Simulation summary

* Mo(110), with half a layer of O in threefold hollows (2×1), intact adsorbed benzotriazole, coverage 0.89 per nm²: r²SCAN on r²SCAN+rVV10 geometries work function after adsorption 3.76 eV
* gaseous MoMe2, name: dimethylmolybdenum: PBE0-D3(BJ)//ωB97X-D3(BJ) (remark: not checked against measurements; a ground state's spin is unsure) adiabatic electron affinity (EA_a) 0.47 eV, vertical electron detachment energy of the anion 2.04 eV
* gaseous RuH4, name: ruthenium tetrahydride: ωB97X-D3(BJ) minimum Ru–H distance between central atom and ligand 1.509 Å, longest Ru–H distance from the central atom to a ligand 1.548 Å, smallest ∠(H–Ru–H) 64 deg, ∠(H–Ru–H)_max 103 deg
* the gas-phase dissociative electron attachment e⁻ + SiI4 → SiI3 + I⁻: B2GP-PLYP-D3(BJ)//ωB97X-D3(BJ) (remark: not checked against measurements) reaction threshold energy from thermochemistry at 0 K -0.12 eV
* tetragonal-phase HfO2 (P42/nmc) with substitutional nitrogen on 3.12% of the anion sublattice and 1.56% of oxygen sites left empty as compensating vacancies, variable-cell relaxation to zero stress, Hf32O61N2 supercell: r²SCAN+rVV10 (remark: the tetragonal cell is distorted, and is tetragonal only on average; the atoms moved further after the cell was relaxed, which leaves some stress) mass density 10.596 g cm⁻³, effective polar phonon wavenumber 190 cm^-1
* dissociation of adsorbed CH2C(O)CHC(CH2)O into adsorbed CH2C(O)CHC(CH)O and H on Pt(111): rev-vdW-DF2 transition-state C–H bond length for the bond being broken 1.53 Å, absolute value of the transition-state imaginary frequency, frozen slab 734 cm^-1, Bader charge on the adsorbate in the transition state (net) -0.29 e, zero-point energy correction to the forward activation energy -0.15 eV
* periodic bulk crystal of MnCl2 [R-3m], etch reaction MnCl2(s) + 2 PMe3(g) → MnCl2(PMe3)2(g): r²SCAN+rVV10 overall energy of reaction per atom etched 0.03 eV
* anatase (O2Ti), Cu_Ti, charge +1, spin 2, about Cs symmetry, nucleus: Ti with 6 O at 1.84 to 2.28 Å, 3.32 Å from the atom with the most spin: PBEsol on HSE06 geometries (remark: not checked against measurements; a lower, rearranged state exists) ⁴⁷Ti QCC 35.1 MHz
* gas-phase reaction Al(C2H5)Cl2 → AlHCl2 + C2H4: transition-state theory on ωB97M-V//PBE0-D3(BJ) with Lindemann falloff (remark: this method missed its lab check on main-group rates) log10 k (s⁻¹) at 300 °C in 100 Pa N2 -1.9
* PH3(ads) → PH2(ads) + H(ads) on Al-terminated RuAl(100): rev-vdW-DF2 (remark: this method missed its lab check; further bonds break past the saddle) activation energy from the adsorbed reactant 0.62 eV, E_a,app (from the gas-phase reactant) -0.09 eV
* amorphous indium gallium zinc oxide with an atomic ratio of In:Ga:Zn = 1:1:2, O atom (neighbours Ga at 1.84 Å (which has 4 O), Ga at 1.87 Å (5 O), Zn at 2.02 Å (4 O)), melt-quench model no. 4, without defects, 1 eV smearing, energy calibration from the experimental ZnO peak position: r²SCAN with half a core hole (remark: such values missed their lab check; a learned potential made the glass) E_onset (O K-edge, σ = 0.25 Mb) 532.54 eV, absorption-weighted mean photon energy ⟨E⟩ at the O K edge from 528 to 548 eV 539.08 eV, oxygen K-edge absorption peak energy (1st of 3 peaks) 535.8 eV, O K-edge photoabsorption peak location (no. 2 of 3) 538.8 eV, energy of the 3rd of 3 peaks in the O K-edge XAS spectrum 541.5 eV
* In-Zn-O in the amorphous phase (In:Zn at. ratio 1:5), Zn atom (neighbours O at 1.89, 1.92 and 2.07 Å; H at 1.71 Å; nearest metal Zn at 2.69 Å; 1.71 Å from the defect) at interstitial H (charge 0; as H on metal; nearest metals Zn at 1.7 Å, Zn at 1.8 Å, Zn at 2.1 Å, Zn at 3.0 Å and Zn at 3.1 Å): HSE06 on r²SCAN geometries (remark: a learned potential made the glass; the structure isn't a minimum in HSE06; the isotropic part lacks core polarization; this form is never the stable one in HSE06) ⁶⁷Zn Fermi contact coupling constant 0.7 MHz, principal value of A(⁶⁷Zn) with the smallest magnitude -4.7 MHz, ⁶⁷Zn hyperfine principal value (intermediate in magnitude) -10.2 MHz, principal ⁶⁷Zn hyperfine coupling constant of largest magnitude 17.0 MHz
* substitutional ruthenium on an copper site in a-Cu50Zr50, site-averaged: PBEsol on r²SCAN geometries (remark: not checked against measurements; a learned potential made the glass; only 1 site gave a value; sites were chosen for an easy hop of the host's atom) binding energy of the solute–V_Cu pair at neighbouring sites (positive = bound) 0.19 eV
* the second intermediate in the aqueous cleavage of the Si-O bond of Si(OH)F2-OSi(OH)3 (a cluster model of SiO2) by HF2⁻ with NH4⁺, 3 further explicit waters, etchant at 1 mol/L, its parts already together, associative path; at this point: adduct: ωB97M-V/SMD//B3LYP-D4 Wiberg bond index (WBI) for the Si-O bond to the departing group 0.55, IAO charge on the central Si atom 1.95 e, charge of the departing O atom in the intrinsic atomic orbital basis -1.03 e
* vacancy-compensated Mg-doped Pca2₁ Hf0.5Zr0.5O2, Mg on 3.12% of cation sites and vacancies on 1.56% of O sites, (111) film, -1% biaxial strain, Zr16Hf15MgO63 SQS cell, single domain, axis 1 = long axis, axis 3 ∥ P (fluorite reference): LDA (remark: not checked against measurements) stiffness tensor element c11 415 GPa, stiffness tensor element c22 402 GPa, stiffness tensor element c33 389 GPa, stiffness tensor element c23 140 GPa, stiffness tensor element c13 140 GPa, stiffness tensor element c12 174 GPa
* SiO2-covered Si(001) (model #2), Si atom (bonded to 3 O at 1.61 to 1.65 Å and 1 Si at 2.49 Å; 1.2 Å from the defect's centre; 5.6 Å into the amorphous SiO2 from the interface) at an O vacancy (charge 0; 5.2 Å into the amorphous SiO2 from the interface) in a stack: HSE06 ΔSCF (remark: atoms' shifts narrowly missed their lab check; one small model of the interface; the frozen core made Si's shifts 12% too large in test molecules) ΔBE (Si 2p, same atom, with defect minus without) -0.61 eV
* (101) surface of α-cristobalite SiO2 with a single-silanol density of 4.9 nm⁻², etch step (*O)3Si(CH3) + HF(g) → (*O)2SiF(CH3) + *OH (HF breaking the Si-O back bond), lateral cell size: 1.63 nm²: rev-vdW-DF2//r²SCAN+rVV10 (remark: r2SCAN+rVV10 missed its lab check on barriers) activation energy from the adsorbed state 1.50 eV, relative TS energy (separated reactants = 0) 0.92 eV, activation energy of the reverse reaction 0.34 eV
* gaseous RhI, name: rhodium monoiodide: ωB97M-V//ωB97X-D3(BJ) (remark: not checked against measurements; includes a large, rough spin-orbit shift) IP_vert 8.27 eV
* hydroxylated m-HfO2(-111) (2.3 terminal OH nm⁻², 2.3 bridging OH nm⁻²), reaction O-H* + SiMe3(OMe) → O-SiMe3* + MeOH (first ligand exchange), 1.31 nm² simulation cell: RPBE//r²SCAN+rVV10 (remark: r2SCAN+rVV10 missed its lab check on barriers; the barrier may be largely the molecule's release from another site; the saddle covers only part of the step) activation energy from the adsorbed state 1.14 eV, saddle-point energy relative to the separated reactants 1.45 eV, barrier for the back reaction of the adsorbed products 1.40 eV, ΔE‡_overall, largest rise from any state to a subsequent one, desorption step included 1.45 eV
* clean TiN(100) surface, ordered monolayer of the alkyne C10H18 (R-C≡CH → RCC* + ½ H2, R = octyl): r²SCAN+rVV10 on rev-vdW-DF2 geometries (remark: this kind of calculation missed its lab check) packing density with the lowest energy per molecule among 3.2, 3.74 and 4.48 3.74 molecules/nm²
* tetragonal Li2Sr3 intermetallic [P42/mnm, tetragonal], after r2SCAN structural relaxation: r²SCAN + spin-orbit coupling + Boltzmann transport with a constant mean free path (remark: the same calculation in r2SCAN missed its lab check; the structure isn't fully relaxed; the mean Hall coefficient's sign depends on the scattering that is assumed) weak-field ordinary Hall coefficient at 295 K with the magnetic field along the a axis 9.05 ×10⁻¹⁰ m³/C, low-field ordinary Hall coefficient R_H at 295 K for B ∥ c -10.6 ×10⁻¹⁰ m³/C, ordinary Hall effect (OHE) coefficient averaged over orientations at 295 K (weak field, negative for electrons) 2.50 ×10⁻¹⁰ m³/C
* NH adsorbed on bare Co(0001), coverage 1.19 per nm², intact: RPBE (remark: the same calculation in r2SCAN+rVV10 missed its lab check) adsorbate binding energy E_b (more negative = stronger binding) -4.09 eV
* wurtzite Ga0.75Sc0.25N containing 12.5 at.% boron relative to total cations, stress-free, single Ga30Sc12B6N48 special quasirandom structure, collective polarization reversal through the hexagonal-BN-like intermediate: r²SCAN (remark: not checked against measurements) polarisation switching barrier 257.2 meV per formula unit, energy difference between the reversed and initial states at fixed dopant positions 5.9 meV per formula unit
* 4H-SiC [P63mc], Pt on Si's site, on the hexagonal site of Si, net spin 2 μB at charge 0 and 3 μB at charge -1: DD-r²SCAN (remark: the spin is unsure; from an extrapolated curve; such barriers missed their lab check, and real ones can be far lower) classical thermal barrier for hole capture from the 1D configuration-coordinate model, starting charge state -1 2.32 eV